With HISS, we obtain for FeSi2 [P4/mmm] (-2.4% biaxial strain in the (001) plane) a density of electronic states g(E) within roughly 0.2 eV on either side of the Fermi level of 0.190 states/eV per atom, an average v_F of 3.869 10⁵ m/s, an energy difference ΔE with respect to the unstrained lattice of 22.65 meV/atom and an average in-plane normal stress (+ tensile, − compressive) of -13.44 GPa.
Calculations on the Ni-Sn compound NiSn [P63/mmc] (with the lattice vectors of AuSn) with PBEsol yield a density of electronic states g(E) within roughly 0.2 eV on either side of the Fermi level of 0.788 states/eV per atom, an average v_F of 5.162 10⁵ m/s and a largest on-site spin moment of 0.000 μB.